crystal  symmetry  method  ħω_p [eV]  v<sub>F</sub>,rms [×10⁵ m/s]  interconnect figure of merit ρλ [×10⁻¹⁶ Ω m²]  lowest Drude plasma frequency [eV]  plasma frequency along the direction where it is highest [eV]  resistivity scaling figure of merit ρλ for the best axis [×10⁻¹⁶ Ω m²]
MgPtAsO6  P-31c, #163  r2SCAN meta-GGA  1.38  1.45  40.0  1.20  1.69  27.5